DFT results

| crystal | symmetry | theory | result |
|---|---|---|---|
| AlPSe | C2/m, no. 12 | r²SCAN+rVV10 | aluminum 3p occupation number per atom 1.7; phosphorus 3p occupation number per atom 3.5; DOS-weighted average of E − E_VBM over occupied P 3p states -3.24 eV; selenium 4p occupation number per atom 4.5; DOS-weighted average of E − E_VBM over occupied Se 4p states -3.61 eV |
| La5Co2Te | I4/mcm | r²SCAN | lanthanum 5d occupation number per atom 2.3; occupied La 5d band center relative to the Fermi level -1.63 eV; lanthanum 4f occupation number per atom 0.2; occupied La 4f band center relative to the Fermi level -1.15 eV; cobalt 3d occupation number per atom 7.9; occupied Co 3d band center relative to the Fermi level -1.55 eV |
| orthorhombic RhSi | - | r²SCAN | rhodium 4d occupation number per atom 8.4; occupied Rh 4d band center relative to the Fermi level -3.37 eV; silicon 3p occupation number per atom 2.6; occupied Si 3p band center relative to the Fermi level -4.39 eV |
| Ca₂Ag₄Zn₃In | P4̄m2, no. 115 | r²SCAN | silver 4d occupation number per atom 9.9; occupied Ag 4d band center relative to the Fermi level -5.21 eV; zinc 3d occupation number per atom 10; occupied Zn 3d band center relative to the Fermi level -7.56 eV; indium 5s occupation number per atom 1.6; occupied In 5s band center relative to the Fermi level -5.54 eV |